{"formula": "strontium scandium titanium oxide (Sr₃ScTi₂O₉)", "sg": "P-3m1, No. 164", "case": "neutral Sr vacancy (VSr) (site 1 of 2), 30-atom supercell, referenced to the pure elements", "xc": "HSE06 hybrid DFT", "remark": "doubtful: it includes the strain energy of another functional's geometry", "ΔE_f [eV]": 10.8}
{"formula": "AgGa₇ intermetallic", "sg": "Fm-3m, No. 225", "case": "neutral Ag vacancy (VAg), 32-atom host supercell, Ga-rich regime", "xc": "SOGGA", "remark": "doubtful: it includes the strain energy of another functional's geometry", "ΔE_f [eV]": 0.3}
{"formula": "scandium silver zirconium sulfide (ScAgZrS₄)", "sg": "Imma, No. 74", "case": "neutral Zr vacancy (VZr), 28-atom supercell, referenced to the pure elements", "xc": "optB88-vdW", "remark": "doubtful: it includes the strain energy of another functional's geometry", "ΔE_f [eV]": 8.5}
{"formula": "ordered Sr₀.₅Ca₀.₅SnTe₂", "sg": "P2/m, No. 10", "case": "neutral Sn-on-Te antisite (SnTe) (next to 2 Ca, 3 Sn and 1 Sr), 32-atom supercell, referenced to the pure elements", "xc": "DFT-LDA", "remark": "doubtful: it includes the strain energy of another functional's geometry", "ΔE_f [eV]": 2.7}
{"formula": "BiCaMg₂P", "sg": "P3m1, No. 156", "case": "neutral Bi vacancy (VBi), 45-atom supercell, referenced to the pure elements", "xc": "DFT (PBEsol)", "ΔE_f [eV]": 2.1}
{"formula": "BaAg2CuF8", "sg": "I-4", "case": "neutral Ag vacancy (4-fold site), 24-atom cell, from the pure elements", "xc": "PET-OMat-S (machine-learned potential)", "ΔE_f [eV]": 3.4}
{"formula": "AsC₂SbZr₄", "sg": "P-6m2, No. 187", "case": "neutral Zr-on-As antisite (ZrAs), 32-atom supercell, referenced to the pure elements", "xc": "DFT (PBEsol)", "ΔE_f [eV]": 4.0}
{"formula": "Mg3Y3PdGa2", "sg": "P31m", "case": "neutral Pd-on-Mg antisite, 27-atom cell, from the pure elements", "xc": "OFR2", "remark": "doubtful: it includes the strain energy of another functional's geometry", "ΔE_f [eV]": -0.2}
{"formula": "La₄Au₂Ag₃ intermetallic", "sg": "P-3m1, No. 164", "case": "neutral Au-on-La antisite (AuLa) (7-fold site), 36-atom supercell, referenced to the pure elements", "xc": "r2SCAN meta-GGA", "remark": "doubtful: it includes the strain energy of another functional's geometry", "ΔE_f [eV]": 0.2}
{"formula": "As₃Sc₄Se", "sg": "Cmmm, No. 65", "case": "neutral Se vacancy (VSe), 32-atom supercell, referenced to the pure elements", "xc": "DFT (PBEsol)", "ΔE_f [eV]": 4.1}
{"formula": "cesium palladium telluride (CsPdTe)", "sg": "C2/m, No. 12", "case": "neutral Cs vacancy (VCs), 36-atom supercell, referenced to the pure elements", "xc": "SevenNet-l3i5 (machine-learned potential)", "ΔE_f [eV]": 1.9}
{"formula": "SrIr₂GaSn intermetallic", "sg": "P4/nmm, No. 129", "case": "neutral Ir vacancy (VIr) (4-fold site), 30-atom supercell, referenced to the pure elements", "xc": "DFT-LDA", "remark": "doubtful: it includes the strain energy of another functional's geometry", "ΔE_f [eV]": 0.8}
{"formula": "Sc₃Ni₈In intermetallic", "sg": "P3m1, No. 156", "case": "neutral Sc vacancy (VSc) (next to 12 Ni and 4 Sc), 36-atom supercell, referenced to the pure elements", "xc": "DFT (PBEsol)", "ΔE_f [eV]": 2.8}
{"formula": "CsCuCdSe2", "sg": "C2/m", "case": "neutral Cd vacancy, 30-atom cell, from the pure elements", "xc": "r²SCAN+D4", "remark": "doubtful: it includes the strain energy of another functional's geometry", "ΔE_f [eV]": 2.1}
{"formula": "GaS₃Te₄Y₈", "sg": "R-3m, No. 166", "case": "neutral N interstitial (Nᵢ), 32-atom supercell, referenced to the pure elements", "xc": "r²SCAN+SOC", "remark": "doubtful: it includes the strain energy of another functional's geometry", "ΔE_f [eV]": -1.1}
{"formula": "Y₃HfNi₈ intermetallic", "sg": "R3m, No. 160", "case": "neutral Y vacancy (VY) (next to 12 Ni and 4 Y), 36-atom supercell, referenced to the pure elements", "xc": "MACE-MPA-0 (machine-learned potential)", "ΔE_f [eV]": -0.2}
{"formula": "CaH2ZnSiO5", "sg": "Cc", "case": "neutral Si vacancy, 40-atom cell, from the pure elements", "xc": "DFT (PBEsol)", "ΔE_f [eV]": 12.6}
{"formula": "iron nickel tin oxide (FeNiSnO₄)", "sg": "Imma, No. 74", "case": "neutral Ni-on-Sn antisite (NiSn), 28-atom supercell, referenced to the pure elements", "xc": "optPBE-vdW", "remark": "doubtful: it includes the strain energy of another functional's geometry", "ΔE_f [eV]": 0.1}
{"formula": "InGa4Al2As7", "sg": "R3m", "case": "neutral Ga vacancy (site 3 of 4), 42-atom cell, from the pure elements", "xc": "DFT (PBEsol)", "remark": "doubtful", "ΔE_f [eV]": 3.2}
{"formula": "MoFeIr₆ intermetallic", "sg": "P4/mmm, No. 123", "case": "neutral Fe vacancy (VFe), 32-atom supercell, referenced to the pure elements", "xc": "DFT (PBEsol)", "remark": "not the ground state", "ΔE_f [eV]": 1.9}
{"formula": "NaMoO2", "sg": "P-1", "case": "neutral O vacancy (site 4 of 4), 32-atom cell, from the pure elements", "xc": "HSE06 hybrid DFT", "remark": "doubtful: it includes the strain energy of another functional's geometry", "ΔE_f [eV]": 5.4}
{"formula": "Ge₂Si", "sg": "P2₁, No. 4", "case": "neutral Ge vacancy (VGe) (site 4 of 4), 24-atom host supercell, Si-rich regime", "xc": "PET-OMat-S (machine-learned potential)", "ΔE_f [eV]": 2.2}
{"formula": "zirconium titanium chromium nitride (Zr₂Ti₂CrN₅)", "sg": "I4mm, No. 107", "case": "neutral Ti vacancy (VTi) (site 1 of 2), 50-atom supercell, referenced to the pure elements", "xc": "r2SCAN meta-GGA", "remark": "not the ground state", "ΔE_f [eV]": 3.3}
{"formula": "rhodium platinum boride (RhPt₂B)", "sg": "Pmmn, No. 59", "case": "neutral Pt vacancy (VPt), 32-atom supercell, referenced to the pure elements", "xc": "HSE06 hybrid DFT", "remark": "doubtful: it includes the strain energy of another functional's geometry", "ΔE_f [eV]": 1.6}